Computed values

Calculations on SnTe2 [I-42d] with r²SCAN+rVV10 yield a nearest-neighbour bond length d(Sn–Te) of 2.77 Å.
Calculations on Au3MgSc2 [P-3m1] with r2SCAN yield a nearest-neighbour bond length d(Mg–Au) of 2.85 Å and a nearest-neighbour bond length d(Sc–Au) of 2.86 Å.
With r²SCAN+rVV10, we obtain for CuSrKI4 [P2_1/m] a nearest-neighbour bond length d(Cu–I) of 2.59 Å, a nearest-neighbour bond length d(Sr–I) of 3.24 Å and a nearest-neighbour bond length d(K–I) of 3.44 Å.
Calculations on Ba2SrRhO6 [Fm-3m] with r2SCAN yield a nearest-neighbour bond length d(Rh–O) of 1.91 Å, a nearest-neighbour bond length d(Sr–O) of 2.36 Å and a nearest-neighbour bond length d(Ba–O) of 3.03 Å.